Calculated properties

* a stack of amorphous Al2O3 on ZnO(11-20), interface 1: r²SCAN (remark: one small model of the interface; the same calculation in HSE06 missed its lab check) VBM difference, ZnO minus amorphous Al2O3 -0.16 eV, electron barrier height from the ZnO CBM to the amorphous Al2O3 CBM 3.30 eV
* free-standing (-101) slab of monoclinic (P21/c) ZrO2 with 8 cation layers, surface loading of 5 H2O for every 35 Å² of each face: PBEsol on r2SCAN+rVV10 geometries (remark: not checked against measurements; some molecules are loosely bound and turn easily; sensitive to the arrangement of H) magnitude of the vacuum potential step across the slab 0.00 eV
* gaseous TeMe(NHMe)⁻, doublet, anion of: methyl(methylamido)tellurium: ωB97X-D3(BJ) (remark: the ion is at best metastable) Te(center)–C(ligand) distance 2.148 Å, internuclear separation R(Te–N) 2.627 Å, bond angle ∠(C–Te–N) 80 deg
* diamond cubic Si (Fd-3m), defect pair of interstitial Mn and Ga on a lattice site (Mn_i–Ga_Si), most favourable atomic arrangement for each defect charge: HSE lowest principal elastic dipole moment at charge 0 (positive sign: defect expands the lattice) 4.9 eV, second-largest principal component of the elastic dipole tensor for charge state 0 (positive if the defect expands the lattice) 6.3 eV, P1 in the 0 charge state (elastic dipole principal values ordered P1 ≥ P2 ≥ P3, positive for dilatation of the crystal) 6.6 eV
* H2O adsorbed at the bare (110) facet of IrO2, undissociated, 0.83 molecules/nm²: rev-vdW-DF2 (remark: the thin slab distorts) shortest bond from adsorbate O to surface Ir 2.10 Å
* substitutional Sb on one Si site 4.1 Å below the Si-terminated NbSi2(10-12) surface: r2SCAN+rVV10 on rescaled rev-vdW-DF2 geometries (remark: the same calculation in rev-vdW-DF2 missed its lab check on pure metals) substitution energy of Sb for Si (Sb referenced to gas-phase SbH3 minus 3/2 H2, Si to solid Si) 0.00 eV
* Al-terminated NiAl(100) with one Ni atom 4.3 Å below the surface replaced by F, F moves off-site on relaxation: r2SCAN+rVV10 on rescaled rev-vdW-DF2 geometries (remark: the same calculation in rev-vdW-DF2 missed its lab check on pure metals; the clean slab may be magnetic) energy to replace nickel with fluorine, using ferromagnetic solid nickel and gas-phase HF minus ½ H2 as reservoirs 1.63 eV
* excess carbon atom in a-TaN, in one cell, at the highest saddle of the easiest endless path, with nearby atoms N 1.87, Ta 2.04, Ta 2.05, Ta 2.20 Å away, without zero-point energy: RPBE on rescaled r2SCAN geometries (remark: not checked against measurements; a most stable site has a host atom moved to another place, and a lower one may have been missed; for H in metallic glasses such barriers are mostly above the measured ones; a learned potential made the glass) diffusion barrier 3.66 eV
* Al2Cu (I4/mcm), free-standing (101) nanofilm (thickness 0.37 nm), slab of 6 atomic planes cleaved to leave Al 0.34 Å above the underlying Cu plane on each face, conduction along [010] at 300 K: r²SCAN (remark: not checked against measurements) ballistic conductance per unit width 4.21 G₀/nm, area-normalized ballistic conductance 0.872 ×10¹⁵ S/m², ballistic conductance per unit area relative to bulk 0.939, conductivity normalised by its bulk value at the same constant τ 0.628
* gas-phase reaction GaMe3(OH2) → GaMe3 + H2O: a collision-limit estimate on CCSD(T)//PBE0-D3(BJ) (remark: not checked against measurements) upper-limit estimate of log10(k∞ / s⁻¹) at T = 200 °C 12.3, upper-limit estimate of log10(k∞ / s⁻¹) at T = 300 °C 12.9
* CoCl on Co/Si-terminated CoSi(100) with 15.4 preadsorbed Si atoms per nm², supercell area of 1.56 nm²: rev-vdW-DF2 (remark: this method missed its lab check on clean surfaces; the surface itself rearranges; the layer rearranges into a higher form than its reference, and a lower one may exist; an adsorbed state may be short-lived; the layer is metastable) energy of formation from Co(s), HCl(g) and H2(g) -1.13 eV
* wurtzite ZnO (P63mc), interstitial Fe: DD-RSH-CAM (remark: a lower state may be missing; this method missed its lab check on levels) ZPL energy for hole capture by the +2 charge state 2.26 eV, Franck–Condon shift for hole capture at charge +2 1.50 eV, luminescence peak if a centre of charge +2 captures a hole radiatively 0.76 eV, emission bandwidth at 300 K for hole capture by a center of charge +2 0.76 eV
* [Co(H2O)6]^2+ + C2H3N3 <=> [Co(C2H3N3)(H2O)5]^2+ + H2O (aqueous), ligand, in any protonation state: 1,2,4-triazole: ωB97M-V/C-PCM//B3LYP-D4 with no outer waters (remark: the same calculation in ωB97M-V/SMD missed its lab check) log₁₀ K_bind (25 °C) 2.8
* gas-phase abstraction reaction of H atoms with AlH(CH3)2 to give AlH(CH2)(CH3) and H2: PW6B95-D3(BJ)//ωB97X-D3(BJ) reaction enthalpy ΔHr (298 K) -22.2 kJ mol⁻¹
* amorphous In-Ga mixed oxide with a molar In-to-Ga ratio of 2:1, metal with the most spin at an O vacancy (charge +1): LAK on r2SCAN geometries (remark: not checked against measurements; a learned potential made the glass; the isotropic part lacks core polarization; such forms are almost never the stable ones; most sites may ionize in a larger cell) isotropic ⁶⁹Ga hyperfine coupling (mean over 6 sites where that is Ga) 1814 MHz, isotropic ⁶⁹Ga hyperfine coupling (lowest of 6 sites where that is Ga) 1183 MHz, isotropic ⁶⁹Ga hyperfine coupling (highest of 6 sites where that is Ga) 2661 MHz, scatter (1σ) of the isotropic ⁶⁹Ga hyperfine coupling (over 6 sites where that is Ga) 588 MHz
* α-cristobalite SiO2(101) with 4.9 single silanols per nm², reaction Ge-O-H* + HfCl4 → Ge-O-HfCl3* + HCl (next cycle's ligand exchange; following O-H* + GeCl4 → O-GeCl3* + HCl and then O-GeCl3* + H2O → O-GeCl2(OH)* + HCl and then O-GeCl2(OH)* + H2O → O-GeCl(OH)2* + HCl and then O-GeCl(OH)2* + H2O → O-Ge(OH)3* + HCl; the grafted Ge is bonded to one O of the surface), 1.63 nm² cell: ωB97M-V//r2SCAN+rVV10 (remark: r2SCAN+rVV10 missed its lab check on barriers) surface reaction barrier from the adsorbed reactant, E_act 1.00 eV, relative energy of the transition state (zero = separated reactants) -0.61 eV, barrier for the back reaction of the adsorbed products 0.26 eV, effective energy barrier including the desorption step (largest climb from any state to any later state) 1.19 eV
* HF2⁻-induced splitting of YF2(H2O)-OY(OH)2(H2O) (Y2O3 model cluster) at its Y–O bond under aqueous conditions, 3 additional explicit waters, etchant concentration 1 mol/L, via initial coordination of the entering group to the metal: PBE0-D3(BJ)/SMD//B3LYP-D4 (remark: this method missed its lab check; in ωB97M-V/SMD it lies below a neighboring minimum, so is no barrier from that side; includes the metal's uptake of water; the metal may hold too few waters; forms with a further bridge, which can be much lower, were left out) G(TS3, Y-O breaking) − ΣG(isolated reactants) at 25 °C -82.8 kJ mol⁻¹
* loss of one H atom from adsorbed SiH4 to the surface, forming SiH3* and H*, on Si-terminated Mo3Si(110): optB88-vdW//rev-vdW-DF2 (remark: the same calculation in rev-vdW-DF2 missed its lab check; the top lies below the separated reactants or products) activation barrier relative to the adsorbed reactant 0.21 eV, transition-state energy referenced to the vapour-phase reactant -1.05 eV
* bare Ru(0001), tetrakis(dimethylamido)molybdenum adsorbed, 1.01 nm² cell: r2SCAN+rVV10 (remark: crowded by its periodic images) nearest-neighbor distance from the molecule's Mo to surface Ru 2.57 Å, nearest-neighbor distance from the molecule's N to surface Ru 2.13 Å, maximum fractional increase in the molecule's Mo-N bond length upon adsorption 10 %, net molecular charge in the adsorbed state (Bader partitioning) -0.12 e
* N2H4* → 2 NH2* on Cp-precovered Mo(110) (1.7 Cp/nm²), supercell area of 1.75 nm²: RPBE//rev-vdW-DF2 (remark: not checked against measurements) ΔrE for separately adsorbed species -2.66 eV
* MgSiO3 (amorphous), reaction Si-O + H2O → Si-OH + H-O of one molecule with one Si-O bond, local geometry of one site picked for a low-energy final state: 1.71 Å bond from the attacked Si (4 O ligands) to the leaving O (bound to 2 Si and 1 Mg, angles to the bond 112° and 112°): transition-state theory on r2SCAN+rVV10 (remark: not checked against measurements; a learned potential made the glass; other bonds change too; may be several orders of magnitude too high; the search is unsure in glasses with a metal; counted from a lower form of the glass; no tunnelling or back reaction) log10(r/s⁻¹) for the per-bond rate r at 25 °C and an equilibrium gas pressure of 1 bar -28.5
* AlH3I on Al-terminated Al3Ti(110): optB88-vdW//rev-vdW-DF2 (remark: the same calculation in rev-vdW-DF2 missed its lab check; some starts fell apart, so it may be short-lived) energy of formation from Al(s), HI(g) and H2(g) -2.28 eV
* reduced-density amorphous InGaZnO4 (ρ = 5.53 g cm⁻³), O atom (bonded to 3 In and 1 Zn; to 3 In without the defect; 3.49 Å from the defect) at an O vacancy holding one H (charge -1; as H on metal; the missing O was bonded to 2 In and 1 Ga; nearest metals Ga at 2.0 Å, In at 2.6 Å, In at 2.9 Å, Ga at 2.9 Å and Zn at 3.3 Å): r²SCAN (remark: not checked against measurements; a learned potential made the glass; metals trap two of the electrons, and in HSE06 such forms are almost never as stable as charge +1; without the cell's charged background, about 0.2 eV higher per unit of positive charge; with the core hole its sign may differ) O 1s XPS binding energy shift (initial-state approximation) referenced to the mean of all O sites in the defect-free film -0.45 eV, initial-state chemical shift of the O 1s XPS binding energy from the same atom's defect-free value 0.32 eV
* 16-formula-unit anatase TiO2 cell containing 1 substitutional Mg_Ti and 2 interstitial H_i, minimum-energy configuration among those examined, symmetry P1, at zero applied stress: r2SCAN+rVV10 (remark: not checked against measurements) Mg-site ECoN 5.9, largest deviation of Mg from its ideal lattice site 0.02 Å, largest deviation of O from its ideal lattice site 0.50 Å, average bond length dav of H 0.977 Å, shortest bond distance involving hydrogen 0.976 Å, H-site ECoN 1
* Ag (Fm-3m): rev-vdW-DF2 E_coh 2.77 eV atom⁻¹; vs experimental value: cohesive energy = 284.9 kJ/mol, or 2.953 eV per atom (heat of sublimation)
* m-HfO2, defect pair of interstitial N and Sn replacing Hf (N_i–Sn_Hf), charge +2, C1 symmetry, local vibrational mode: the highest of 2: r²SCAN (remark: its lab check passed, but had no case like this) harmonic ¹⁴N → ¹⁵N isotope shift for the defect N atom -23.5 cm⁻¹, Δω_harm (¹⁶O → ¹⁸O at an O site 1.35 Å from the defect N) -15.7 cm⁻¹
* α-N4Si3, Ba replacing Si (BaSi), 6c site, 4 nitrogen neighbours, average distance 1.74 Å, chemical potentials fixed at the pure-element values: r2SCAN with HSE06 band edges + a polaron self-interaction correction (remark: not converged with the cell's size; not checked against measurements) defect formation energy E^f for a mid-gap Fermi level 5.35 eV, stable charge state q at midgap EF -1 e
* 2H-AlN, defect pair of Si replacing Al and C replacing N (SiAl–CN), most favourable atomic arrangement for each defect charge: r²SCAN (remark: the pair may not be bound; not checked against measurements) lowest principal value of the force dipole tensor at defect charge q = +2, Fermi level at the top of the valence band (positive when it dilates the crystal) -6.3 eV, intermediate principal value of the force dipole tensor (elastic dipole, positive for dilation of the crystal) in the +2 charge state, EF at the valence band top 0.2 eV, elastic dipole tensor, max. principal value (q = +2, EF at VBM, > 0 for expansion) 12.6 eV
* HCl on fluorinated α-Al2O3(0001) with a terminal F coverage of 5.1 nm⁻² and a bridging F coverage of 5.1 nm⁻², undissociated, 0.73 molecules/nm²: RPBE-D3//r2SCAN+rVV10 (remark: not checked against measurements) adsorption energy (negative if bound) -0.21 eV
* a-Ga-Zn-O (Ga:Zn = 2:1) containing an O_i defect, at a site where it rests at charge 0 as a peroxide ion, with O bonded to Ga at 1.92 Å, Zn at 1.96 Å, and O bonded to Ga at 1.87 Å, Fermi level at the conduction band minimum, against ½O2: HISS (remark: a learned potential made the glass; not checked against measurements, and a related check on crystals missed; one site in one model) formation energy in charge state 0 1.29 eV, formation energy in charge state -2 -3.29 eV
* zinc-blende AlSb, Ge replacing Al (GeAl), net charge +1 per defect, number density 1 x 10^20/cm^3, scattering by free charge carriers excluded: HSE06 (partly with r2SCAN force constants) + T-matrix and Boltzmann transport (remark: the same calculation in r2SCAN missed its lab check on dopants that give free carriers) mean inverse phonon lifetime at 0.5 THz from the defect mass difference alone 0.0092 ns⁻¹, mean inverse phonon lifetime at 1 THz from the defect mass difference alone 0.21 ns⁻¹, mean inverse phonon lifetime at 1.5 THz from the defect mass difference alone 2.8 ns⁻¹, mean inverse phonon lifetime at 2 THz from the defect mass difference alone 12 ns⁻¹, mean inverse phonon lifetime at 3 THz from the defect mass difference alone 7.3 ns⁻¹
* the gas-phase dissociation C2Cl4 → CCl2 + CCl2, parent molecule: tetrachloroethylene: CCSD(T)//ωB97X-D3(BJ) (remark: not checked against measurements) bond dissociation energy at 0 K 4.85 eV